We ran r2SCAN molecular dynamics on one impact of a neutral 5 eV O atom on monolayer of MoS2 (incident along the normal, aimed at a point 0.1 Å from the highest Mo atom, on a line that passes 1.77 Å from S at the top and 1.80 Å from S at the top, slab at 0 K, depths below the host's highest atom, negative above it) (remark: one trajectory, not a mean) and found that its projectile depth in the 1.2 fs snapshot is -2.86 Å, its projectile depth in the 9.2 fs snapshot is -2.23 Å, its projectile depth in the 17.3 fs snapshot is -1.60 Å, its projectile depth in the 25.8 fs snapshot is -0.98 Å, its projectile depth in the 35.2 fs snapshot is -0.37 Å and its projectile depth in the 50 fs snapshot is -0.05 Å.
We ran r2SCAN molecular dynamics on one impact of a neutral 35 eV Ar atom on clean Ru(0001) surface (incidence ⊥ surface, top-layer Ru 0.77 Å off the incident axis, another Ru 1.30 Å off it at depth 2.0 Å, slab T = 0 K, depth from the top host atom (+ below, − above)) (remark: one trajectory, not a mean) and found that its projectile depth in the 29.5 fs snapshot is -0.96 Å, its projectile depth in the 38.6 fs snapshot is -1.01 Å, its projectile depth in the 56.1 fs snapshot is -1.92 Å, its projectile depth in the 64 fs snapshot is -2.45 Å, its projectile depth in the 71.7 fs snapshot is -2.98 Å and its projectile depth in the 87.1 fs snapshot is -4.04 Å.